First-principles data

Task: estimate the r2SCAN+U result for rhombohedral Fe<sub>2</sub>SiO<sub>4</sub> (space group R-3).
Answer: n(Fe 3d) per atom summed over filled states 6.2, band center ε_3d − E<sub>VBM</sub> of occupied Fe states -3.61 eV, n(Si 3p) per atom summed over filled states 0.9, band center ε_3p − E<sub>VBM</sub> of occupied Si states -6.18 eV, n(O 2p) per atom summed over filled states 5.2 and band center ε_2p − E<sub>VBM</sub> of occupied O states -4.63 eV